Calculated properties

Task: estimate the r2SCAN+rVV10 result for Ge2Ga2S5 (P-3m1).
Answer: formation energy -0.49 eV atom⁻¹

Task: estimate the MS-PBEl result for MoCr3Al2C2 (No. 156).
Answer: formation energy -0.05 eV atom⁻¹

Q: What does r2SCAN+rVV10 give for Fe7Co (Fm-3m)?
A: The formation energy is 0.09 eV atom⁻¹.

Q: What does PET-OMat-S (machine-learned potential) give for SnCd3Se4 (No. 13)?
A: The formation energy is -0.47 eV atom⁻¹.